Calculated properties

According to LDA, Mg2MnI3Br3 in P1 (remark: doubtful: it includes the strain energy of another functional's geometry) has a ΔE_mix vs. P-31m Mg2MnI6 and P-31m Mg2MnBr6 of 9.973 meV per atom.